We ran r2SCANh on orthorhombic KGe3As3 (Pnma, #62) and found that its calculated bandgap energy is 1.7 eV.

We ran r2SCANh on hexagonal LuInO3 (P6_3cm, #185) and found that its calculated bandgap energy is 3.2 eV.

When orthorhombic BaMg4Au (Pmma, #51) is calculated with HSE06, the calculated bandgap energy is 0.0 eV.

We ran HSE06 on orthorhombic CsNa2F3 (Immm, #71) and found that its calculated bandgap energy is 7.8 eV.

We ran DD-RSH-CAM with spin-orbit coupling on orthorhombic Pd2S3 (Pmmn, #59) and found that its calculated bandgap energy is 1.5 eV.

When Y12Co6Ag (Im-3) is calculated with r²SCAN, the calculated bandgap energy is 0.0 eV.

We ran HSE06 on monoclinic Cs3Mg2H7 (P2_1/m, #11) and found that its calculated bandgap energy is 4.2 eV.

We ran HSE06 on orthorhombic KCu2NbS4 (Ama2, #40) and found that its calculated bandgap energy is 2.7 eV.